First-principles data

bismuth cluster (n = 5) on a monolayer WS2 support, minimum-energy piled-up or vertical arrangement
functional: r2SCAN+rVV10
shortest Bi-Bi distance in the cluster: 2.97 Å
shortest interatomic distance to S in the surface: 3.43 Å
total Bader charge of the cluster: 0.26 e
sum of the Hirshfeld spin moments of the cluster atoms: 0.8 μ_B
adhesion energy relative to the free cluster frozen in its supported geometry (positive = bound): 0.89 eV